Q: What does hybrid DFT (HSE06) give for LiSc4Ru2 (R-3m)?
A: The elastic constant C33 is 132.6 GPa, the elastic constant C44 is 35.72 GPa, the ν (Hill average) is 0.390, the aggregate compressional wave velocity V_P is 5.036 km s⁻¹, the shear sound speed (polycrystalline) is 2.140 km s⁻¹ and the elastic Debye temperature θ_D is 270.6 K.

Q: What does rev-vdW-DF2 give for HfSn2S6 (P-31m)?
A: The elastic constant C33 is 28.93 GPa, the elastic constant C44 is 8.81 GPa and the ν (Hill average) is 0.252.

Task: estimate the DFT-PBEsol result for SnZr2 (P6_3/mmc, No. 194).
Answer: elastic constant C33 242.7 GPa, elastic constant C44 48.24 GPa, ν (Hill average) 0.284, aggregate compressional wave velocity V_P 5.008 km s⁻¹, shear sound speed (polycrystalline) 2.752 km s⁻¹ and elastic Debye temperature θ_D 328.9 K

Q: What does DFT (r2SCAN) give for Ni3PdV2 (P4/mmm, No. 123)?
A: The elastic constant C33 is 307.5 GPa, the elastic constant C44 is 112.9 GPa, the ν (Hill average) is 0.352, the aggregate compressional wave velocity V_P is 5.932 km s⁻¹, the shear sound speed (polycrystalline) is 2.834 km s⁻¹ and the elastic Debye temperature θ_D is 414.5 K.